{"compound": "AuGaO₃", "space_group": "No. 51", "method": "r2SCAN+rVV10", "magnetization M [μB per atom]": 0.0}
{"compound": "Li₄N₄ScTa", "space_group": "No. 10", "method": "DFT-r2SCAN", "magnetization M [μB per atom]": 0.0}
{"compound": "PtSeSn", "space_group": "No. 29", "method": "DFT-PBE", "magnetization M [μB per atom]": 0.0}
{"compound": "CdCl₃La₃", "space_group": "No. 221", "method": "r2SCAN+rVV10", "magnetization M [μB per atom]": 0.0}
{"compound": "HoNaO₆Ti₂", "space_group": "No. 26", "method": "DFT-r2SCAN", "remark": "4f moments left out", "magnetization M [μB per atom]": 0.0}
{"compound": "AsClTe", "space_group": "No. 12", "method": "r2SCAN+rVV10", "magnetization M [μB per atom]": 0.0}
{"compound": "GaF3", "space_group": "R-3c", "method": "r2SCAN+U", "magnetization M [μB per atom]": 0.0}
{"compound": "Cd₅Cl₁₀S₄Zr₂", "space_group": "No. 3", "method": "HSE06+D3", "magnetization M [μB per atom]": 0.0}